r²SCAN+rVV10 gives ZrF4·3H2O (space group P-1) a C45 of 8.6 GPa, a C46 of 1.4 GPa and a C56 of 1.5 GPa.